First-principles data

At the HSE06 on r²SCAN geometries level, an O atom (bonded to 2 In, 1 Ga and 1 Zn; 3.03 Å from the defect) at an O vacancy (charge 0; the missing O was bonded to 1 In and 3 Zn; nearest metals Zn at 1.6 Å, In at 1.6 Å, Zn at 2.3 Å, Zn at 3.0 Å and Zn at 3.1 Å) in amorphous InGaZnO4 of low density (4.75 g/cm³) (remark: such values missed their lab check; a learned potential made the glass; includes a lasting rearrangement of the glass) shows a ¹⁷O quadrupole coupling constant (C_Q) of 3.85 MHz.